Calculated properties

r2SCAN ΔSCF gives a Ga atom (with a share of the trapped electrons; neighbours O at 1.89 and 1.95 Å; H at 1.62 Å; nearest metal In at 2.61 Å; 1.59 Å from the defect) at an O vacancy with one H 2.6 Å away (charge -1; as H on metal; the missing O was bonded to 1 In, 1 Ga and 1 Zn; the metals nearest to the vacant site are In at 1.5 Å, Ga at 1.6 Å, Ga at 2.6 Å, Ga at 3.5 Å and Ga at 3.6 Å) in a-InGaZnO4 (remark: not checked against measurements; a learned potential made the glass; the structure isn't a minimum in HSE06; metals trap two of the electrons, and in HSE06 such forms are almost never as stable as charge +1; without the cell's charged background, about 0.2 eV higher per unit of positive charge) a ΔBE(Ga 2p) relative to the Ga mean in the defect-free film of -0.56 eV.